DFT results

hexagonal TiAlB4 in P6/mmm, (11-20)-plane biaxial strain: +1.5% | GGA-PBEsol | mean atomic volume: 8.7 Å³ per atom
VSnO4 in I41md, spins 90° spiral | LDA | total magnetic moment per atom: 0.00 μ_B/atom
Ti4Rh4Sb3As in P-43m | HSE | ΔH_f: -1.09 eV atom⁻¹
MgLa2HfO6 in R-3 | TM | m_h* (harmonic average over directions): 1.077 m_e
ZrVCu2Pb4 in P4mm | PET-OMat-S (machine-learned potential) | second-order elastic constant C11: 101.1 GPa | second-order elastic constant C12: 49.42 GPa | second-order elastic constant C13: 46.25 GPa | second-order elastic constant C33: 101.3 GPa | second-order elastic constant C44: 0.08 GPa
orthorhombic V3Fe4Ga in Pmmm | GGA-PBEsol | G_VRH: 92.06 GPa | Young's modulus E in the Hill approximation: 245.1 GPa | ν_VRH: 0.331 | polycrystalline P-wave velocity: 6.685 km s⁻¹ | transverse elastic wave velocity in the polycrystal: 3.360 km s⁻¹ | elastic-constant Debye temperature T_D: 499.2 K
hexagonal Mn3GeSn2 in P6/mmm, NM calculation | LDA | density of electronic states g(E) within roughly 0.4 eV on either side of the Fermi level: 1.681 states/eV per atom
orthorhombic PbSn2Se3 in Immm, +2.25% biaxial strain parallel to (001), zero out-of-plane strain | r²SCAN | elastic strain energy: 9.869 meV atom⁻¹ | mean in-plane stress (negative in compression): 2.401 GPa